compound & space group & system & functional & remark & result \\
\hline
tetragonal TiSnO4 & #119 & In_{Sn} center, 1 in 5 & GGA-PBE & doubtful & net magnetic moment of the simulation cell (spin only) 1 μ_B \\
monoclinic RuPtGeSi & #4 & - & GGA-PBE & - & lattice parameter a 4.813 Å; b-axis lattice constant 4.851 Å; cell length c 4.944 Å \\
monoclinic Pt3Zn2Ni & #12 & - & GGA-PBE & - & density of states N(E) averaged over approximately EF ± 0.4 eV 0.665 states/eV per atom; DOS spin polarization near EF -27.82 %; largest on-site spin moment 0.524 μ_B; energy of mixing ΔE_mix (reference states: PtZn and PtNi, both in space group P4/mmm) 4.581 meV atom⁻¹ \\
trigonal HfWCN & #156 & - & GGA-PBEsol & - & density of states N(E) averaged over approximately EF ± 0.2 eV 0.357 states/eV per atom; average electron speed at the Fermi level 3.702 10⁵ m/s; Voigt–Reuss–Hill shear modulus 198.3 GPa; Young's modulus (Voigt–Reuss–Hill average) 491.6 GPa; C11 573.2 GPa; C12 201.4 GPa \\
SnSb2Te4 & - & nanosheet & PW91 & - & ionisation energy 5.03 eV \\
SnPtS4 & C2/m & sheet, 2 layers & HSE06@PBE & - & calculated energy band gap 1.79 eV \\
tetragonal LaFeSi(100) surface & #129 & 8.1 Å film & revPBE & doubtful: it includes the strain energy of another functional's geometry & E_surf 1.23 J m⁻² \\
NaY2ScS4 & C2/m & (010) surface, 9.7 Å film & GGA-PBE & - & density of states N(E) averaged over approximately EF ± 0.2 eV 0.438 states/eV per atom \\